With HSE06, we obtain for an osmium substitutional on magnesium in MgO (charge +1, spin 1/2, about D4h symmetry, nucleus: Mg with 6 O at 2.07 to 2.13 Å, 3.02 Å from the atom with the most spin, mean of 4 alike) a magnesium-25 quadrupole coupling constant eQV_zz/h of -1.73 MHz, a ηQ of 0.36, a Voronoi atomic spin population ρ of 0.002 electrons and a PAW-sphere s spin population of the atom of 0.001 electrons.